Task: estimate the r2SCAN result for Na₂Zn₁₁S₁₂ [P4̄m2].
Answer: bulk modulus B 71 GPa

Task: estimate the r2SCAN+rVV10 result for ZnCN2 [I-42d].
Answer: bulk modulus B 81 GPa

Task: estimate the r2SCAN result for CaHfN2 [R-3m].
Answer: bulk modulus B 181 GPa

Q: What does r2SCAN+rVV10 give for MgAs₂ [I4₁22]?
A: The bulk modulus B is 44 GPa.

Q: What does PBEsol give for LiIrIn2 [Fm-3m]?
A: The bulk modulus B is 119 GPa.

Task: estimate the r2SCAN+rVV10 result for Hf3Sn2S8 [Pbam].
Answer: bulk modulus B 24 GPa

Task: estimate the PBEsol result for CsSc₄FeIrTe₂ [P4/mmm].
Answer: bulk modulus B 43 GPa

Task: estimate the r2SCAN result for CsZr₈Ga₂Si₄As₂ [Cmmm].
Answer: bulk modulus B 91 GPa